crystal	symmetry	system	experiment	method	remark	result
(100)-oriented CuAlH<sub>4</sub> surface	Cmmm	11.8-Å-thick slab	-	MACE-MPA-0 (machine-learned potential)	-	surface energy γ 0.69 J/m²
Sn2SSe3	Cm	-	-	r²SCAN+D3(BJ)	-	volume 25.5 Å³ per atom
Pt2S2SeTe	Pm	Bi substituting for Te, 1 in 8	-	r²SCAN+D3(BJ)-ATM	doubtful: the average over energy may be far from the value at the Fermi level itself, and can even change the other way	density of states N(E) averaged over approximately E<sub>F</sub> ± 0.4 eV 0.201 states/eV per atom
(10-11)-oriented alpha-bismuth surface	-	15.1-Å-thick slab	Bi (R-3m): work function 4.17 eV (contact potential)	PBE	-	work function 4.24 eV
(100)-oriented InSn<sub>2</sub> surface	P2<sub>1</sub>	8.9-Å-thick slab	-	PBEsol	doubtful: it includes the strain energy of another functional's geometry	surface energy γ 0.44 J/m²
Ga3Al2P4As	Cm	-	-	PBE	-	computed lowest direct bandgap 1.899 eV
ordered Ge<sub>1.5</sub>Si<sub>1.5</sub>N<sub>4</sub>	Pm	S<sub>N</sub> (site 7 of 8), substitution level 1/16	-	r2SCAN	doubtful	substitutional energy 4.44 eV
TaNiAl2	I-4m2	-	-	SevenNet-l3i5 (machine-learned potential)	-	heat of formation -0.37 eV atom⁻¹
(111)-oriented Rb<sub>2</sub>OsBr<sub>6</sub> surface	Fm-3m	6.0-Å-thick slab	-	WC	-	work function 4.82 eV
ordered Sn<sub>0.375</sub>Si<sub>0.25</sub>Ge<sub>0.375</sub>	Cm	-	-	r2SCAN	-	density of states N(E) averaged over approximately E<sub>F</sub> ± 0.4 eV 0.128 states/eV per atom; E<sub>mix</sub> (ref. Sn<sub>3</sub>Ge<sub>5</sub> and Sn<sub>3</sub>Si<sub>5</sub>, both Cm) -1.967 meV/atom
BaFe2Al9	P6/mmm	-	-	PBE	doubtful	density of states N(E) averaged over approximately E<sub>F</sub> ± 0.4 eV 0.522 states/eV per atom
ordered Ge<sub>0.75</sub>Si<sub>0.25</sub>	C2/m	Mn<sub>Si</sub>, substitution level 1/12	-	PBE	doubtful	net magnetic moment of the simulation cell (spin only) 3.033 μB
(0001)-oriented trigonal tellurium surface	P3<sub>1</sub>21	11.9-Å-thick slab	Te (hexagonal, P3121): work function 4.95 eV	RPBE+D3	-	work function 5.39 eV
ordered Sn<sub>0.25</sub>Ge<sub>0.125</sub>Si<sub>0.625</sub>	R3m	P<sub>Si</sub> (next to 4 Si), substitution level 1/20	-	PET-OMat-S (machine-learned potential)	-	substitutional energy 0.33 eV
In5Al3As2Sb6	Pm	-	-	PBEsol	-	heat of formation -0.11 eV atom⁻¹
α-cristobalite silica	-	neutral V<sub>Si</sub>, simulation box of 24 atoms	-	PBEsol	-	net magnetic moment of the simulation cell (spin only) 4 μB
SrAu<sub>2</sub>O<sub>4</sub>	I4<sub>1</sub>/a	neutral V<sub>Au</sub>, 28-atom host supercell, chemical potentials taken from the elemental phases	-	PBEsol	-	ΔE<sub>f</sub> 4.48 eV
ordered Hf<sub>0.5</sub>Zr<sub>0.5</sub>N	P4/mmm	-	-	r2SCAN	-	volume 11.8 Å³ per atom
TiGeSi	Fdd2	-	-	PBEsol	-	density of states N(E) averaged over approximately E<sub>F</sub> ± 0.4 eV 0.363 states/eV per atom
(010)-oriented ordered PtSi<sub>0.5</sub>Ge<sub>0.5</sub> surface	Pmc2<sub>1</sub>	18.3-Å-thick slab	-	PET-OMat-S (machine-learned potential)	-	surface energy γ 1.48 J/m²
SnGe2Bi3Sb3Se12	-	sheet	-	PBEsol	-	⟨d<sub>NN</sub>⟩ 2.785 angstrom; thickness between the outermost atoms 10.46 angstrom; unit-cell parameter a 6.959 angstrom; mean bond length at the Ge site for 3-fold coordination 2.597 angstrom; mean bond length at the Sn site for 3-fold coordination 2.799 angstrom
InGa2AlO6	R3	neutral In vacancy, 40-atom cell	-	r2SCAN	-	net magnetic moment of the simulation cell (spin only) 3 μB; largest local spin magnetic moment μ<sub>spin</sub> 0.509 μB
diamond cubic Si	Fd-3m	(110) surface, 5.8 Å film, hydrogen-capped	-	PBEsol	-	E<sub>vac</sub> − E<sub>VBM</sub> 4.83 eV
InSbSe<sub>3</sub>	R3m	ultrathin sheet, 2 layers thick	-	PET-OMAD-S+D3(BJ) (machine-learned potential)	-	cleavage energy 0.69 J/m²